Task: estimate the GW (G0W0@PBE) result for monoclinic copper indium chloride (CuInCl$_{4}$) (P2/m).
Answer: theoretical smallest direct gap 1.665 eV

Q: What does MACE-MPA-0 (machine-learned potential) give for orthorhombic platinum cobalt silicide (PtCoSi$_{2}$) (Pmn2$_{1}$)?
A: The shear modulus (Hill average) is 85.91 GPa, the Young's modulus (Hill average) is 224.2 GPa, the Poisson's ratio (Hill average) is 0.305, the longitudinal speed of sound in a polycrystal is 5.668 km/s, the transverse speed of sound in a polycrystal is 3.002 km/s and the elastic Debye temperature is 419.5 K.

Task: estimate the LDA result for cubic V-Co compound V$_{3}$Co (Pm$\bar{3}$n) (on the lattice of V3Rh).
Answer: net magnetic moment 0.00 μB per atom

Task: estimate the PBEsol result for gamma-GeMg$_{2}$O$_{4}$.
Answer: theoretical band gap 3.23 eV
In experiments on GeMg2O4 (spinel, Fd-3m), the optical gap is 5.1 eV (film, spectroscopic ellipsometry).

Q: What does PET-OMat-S (machine-learned potential) give for LiIrAu (Imma) (-2.4% uniaxial strain along [100])?
A: The volume is 17.7 Å³ per atom.

Q: What does MACE-MPA-0 (machine-learned potential) give for rhombohedral niobium ruthenium oxide (NbRu$_{3}$O$_{8}$) (R$\bar{3}$) (-1.2% uniaxial strain along [1-100])?
A: The volume is 10.3 Å³ per atom.

Task: estimate the PBE result for CuGaSiO4 (Cc) (+1% biaxial strain in the (001) plane, other dimensions held).
Answer: hole mass (harmonic mean over directions) 3.112 m_e, energy relative to the unstrained cell 1.440 meV/atom and mean in-plane stress, positive in tension 1.921 GPa

Q: What does PBE give for a sheet of In3GaTe4 (+1.5% biaxial strain in its plane)?
A: The ionization potential is 5.35 eV.